Calculations on a two-dimensional crystal of berndtite (SnS2) (P-3m1) (2L) with HSE06@PBE yield a calculated E_gap of 2.31 eV. When SnS2 (P-3m1) is measured, the band gap is 2.27 eV (monolayer).

With MS2, we obtain for the (001) surface of cubic TaC (11.2 Å thick) a calculated E_gap of 0.00 eV.